DFT results

At the r2SCAN+U level, V3O4 (I41md, #109) shows a calculated smallest direct gap of 0.61 eV.
At the PBEsol level, La3Pt2Au3Bi (P-62m, #189) shows a theoretical density of 12.64 g/cm^3 and a DOS(E_F) of 0.44 per eV per atom.
At the r2SCAN+rVV10 level, FeBSe3 (C2/m) shows a heat of formation of -0.2 eV atom⁻¹.
At the r²SCAN level, KZn2Po2 (P2/c) shows a theoretical density of 6.04 g/cm^3, an E_hull (compound itself excluded from the hull) of 55 meV/atom, a cohesive energy of 2.14 eV atom⁻¹ and a DOS(E_F) of 0.04 per eV per atom.
According to r2SCAN+U, Bi2Mn3O9 (I23, #197) has a heat of formation of -1.6 eV atom⁻¹.
At the r²SCAN level, HfCuAg2 (P4/nmm) shows a theoretical density of 11.19 g/cm^3, an E_hull (compound itself excluded from the hull) of 98 meV/atom, a cohesive energy of 4.00 eV atom⁻¹ and a DOS(E_F) of 0.50 per eV per atom.
At the r²SCAN level, CsCl-type ScIr shows a theoretical density of 11.89 g/cm^3, an E_hull (compound itself excluded from the hull) of -122 meV/atom, a cohesive energy of 6.68 eV atom⁻¹ and a DOS(E_F) of 0.18 per eV per atom.
According to a learned potential, CsMn4NCl6 (F-43m, #216) has a relative energy of the lowest competing CSP structure (this crystal = 0, both MLIP-relaxed) of -27 meV/atom.